When hexagonal BaW3N6 (P-62m, No. 189) is calculated with DFT (r2SCAN) (remark: the magnetic order is undecided), the magnetization M is 0.00 μ_B/atom.
When cubic CuGe4Te4 (P-43m, No. 215) is calculated with DFT (r2SCAN), the magnetization M is 0.00 μ_B/atom.
When triclinic PtSb32O47 (P1, No. 1) is calculated with r2SCANh, the magnetization M is 0.00 μ_B/atom.
We ran DFT (r2SCAN) on rhombohedral Cu2SbTe2 (R-3m, No. 166) and found that its magnetization M is 0.00 μ_B/atom.
We ran r2SCAN+rVV10 on orthorhombic sodium arsenide (Cmcm, No. 63) and found that its magnetization M is 0.00 μ_B/atom.
We ran DFT (r2SCAN) on triclinic CaSn2F9 (P1, No. 1) and found that its magnetization M is 0.00 μ_B/atom.
When tetragonal CsTa25Te6Se4 (P4, No. 75) is calculated with r2SCAN+rVV10, the magnetization M is 0.00 μ_B/atom.
We ran DFT (r2SCAN) on monoclinic Li2CaPN3 (C2/c, No. 15) and found that its magnetization M is 0.00 μ_B/atom.